Calculated properties

D019 trinickel aluminide, neutral V_Ni, calculated in a cell of 24 atoms by HSE12 (remark: doubtful) => total spin magnetic moment of the cell 9.506 μ_B
Li4SrBi2 in R-3m, neutral Bi vacancy, 49-atom cell by r2SCAN+rVV10 (remark: doubtful) => total spin magnetic moment of the cell 0.250 μ_B, largest single-site spin moment (m_max) 0.011 μ_B
Cd5ZnS5Te in #156, Ga_Cd (site 1 of 5), substitution level 1/20 by hybrid DFT (HSE06) (remark: doubtful) => total spin magnetic moment of the cell 0.000 μ_B, largest single-site spin moment (m_max) 0.000 μ_B
alpha-cristobalite SiO2 in P41212, C substituting for O, 12.5% C by rMS-RPBEl => total spin magnetic moment of the cell 2 μ_B, largest single-site spin moment (m_max) 0.847 μ_B